Computed values

Crystal & Case & Theory & Remark & Result \\
\hline
clean W(110) surface & reaction [Cl]* + Hf(NMe2)4 → NMe2* + [Cl]Hf(NMe2)3 (Hf(NMe2)4 = tetrakis(dimethylamido)hafnium) at a full inhibitor layer of dichlorodimethylsilane (bound by SiMe2Cl2 → SiC2H6* + 2 Cl*; 2.0 per nm²), 1.48 nm² supercell, gas pressure 10 Pa & transition-state theory on rev-vdW-DF2//r²SCAN+rVV10 & not checked against measurements; from a constrained structure, not a true saddle; with estimated vibrations & log10 of the rate constant from the adsorbed state in s⁻¹ at 250 °C 0.9 \\
clean TiN(100) surface & reaction EtI → I* + C2H5* (EtI = iodoethane), 1.16 nm² supercell, gas pressure 10 Pa & transition-state theory on r²SCAN+rVV10 & this method missed its lab check on sticking probabilities; no saddle was found & log10 of the forward turnover frequency in s⁻¹ at 250 °C, neglecting the reverse reaction 4.3 \\
amorphous SiO$_{2}$ with 4.1 OH per nm², functionalized through O-H* + Ru(cymene)(chd) → O-Ru(cymene)(chd·H)*, chd = cyclohexadiene & reaction Ru(cymene)(chd·H)* + H2 → RuH(cymene)(chd·H)* + H* (with that H on an atom that held the fragment), surface cell area 1.45 nm² & r²SCAN+rVV10 & one patch of a glass that a learned potential made; the precursor's own reaction is doubtful; the slab has a lower form & H–O separation at the saddle point for the bond that forms 1.76 Å; Ru–H separation at the saddle point for the bond that forms 2.24 Å; interatomic H–H distance at the TS for a bond that breaks 0.78 Å; lower bound for the imaginary normal-mode frequency of the first-order saddle point 345 1/cm \\
a-Si$_{3}$N$_{4}$ with 4.3 NH$_{2}$/nm² and 4.3 NH/nm² & reaction [C2H5S2]* + Ru(tmm)(CO)3 → [C2H5S2]Ru(tmm)(CO)2* + CO (Ru(tmm)(CO)3 = tricarbonyl(trimethylenemethane)ruthenium) at a full inhibitor layer of 1,2-ethanedithiol (bound by ethanedithiol + NH2* → C2H5S2* + NH3; 3.4 per nm²), surface cell area 1.16 nm² & optB88-vdW//r²SCAN+rVV10 & not checked against measurements; its edge-sharing tetrahedra may be unusually reactive; one patch of a glass that a learned potential made; the reference layer relaxed to a lower form; the slab has a lower form & ΔE$_{rxn}$ (separated reactants → adsorbed products) -0.01 eV; reaction energy to the fully separated products, referenced to the separated reactants 0.27 eV \\
amorphous HfO$_{2}$ with 6.7 OH/nm² & reaction O-H* + Hf(NMe2)4 → O-Hf(NMe2)3* + HNMe2 (Hf(NMe2)4 = tetrakis(dimethylamido)hafnium) at a full inhibitor layer of phenylphosphonic acid (bound by PhPO3H2 + OH* → PC6H5O3* + H* + H2O; 3.3 per nm²), 1.19 nm² supercell, gas pressure 10 Pa & transition-state theory on optB88-vdW//r²SCAN+rVV10 & not checked against measurements; a lower path may exist; one patch of a glass that a learned potential made; with estimated vibrations & log10 of the rate constant from the adsorbed state in s⁻¹ at 250 °C -15.5 \\
clean Mo(110) surface & MoF6 adsorbed on a full inhibitor layer of butylphosphonic acid (bound by BuPO3H2 → PC4H10O3* + ½ H2; 5.9 per nm²), 1.54 nm² supercell, gas pressure 10 Pa & transition-state theory on optB88-vdW//r²SCAN+rVV10 & not checked against measurements; each molecule is taken to wait as the bound ion; the adsorbed precursor is ionized, so this holds only at about one per cell; with estimated vibrations & log10(equilibrium coverage) of the molecularly adsorbed species at 400 °C, as a fraction of sites and with reactions neglected -1.3 \\
model native oxide of Mo: a-MoO$_{3}$, 4.1 OH nm⁻² & reaction O-H* + HfCl4 → O-HfCl3* + HCl at a full inhibitor layer of pyridine (bound by pyridine → C5H4N* + H*; 2.0 per nm²), less one molecule per cell,, 1.46 nm² supercell, gas pressure 10 Pa & transition-state theory on optB88-vdW//r²SCAN+rVV10 & not checked against measurements; a structure isn't fully relaxed; one patch of a glass that a learned potential made; with estimated vibrations & E$_{a}$,des of the gaseous product at 250 °C (Arrhenius) 0.51 eV; common logarithm of k$_{des}$ in s⁻¹ for the volatile product at 250 °C 10.7 \\
clean Cu(111) surface & reaction HfCl4 → HfCl4* (between the inhibitors) at a full inhibitor layer of p-toluidine (bound by toluidine → C7H8N* + ½ H2; 4.0 per nm²), less one molecule per cell,, surface cell area 1.48 nm² & rev-vdW-DF2//r²SCAN+rVV10 & not checked against measurements; the inhibitors move aside, over an unknown barrier & ΔE$_{rxn}$ (separated reactants → adsorbed products) -1.48 eV \\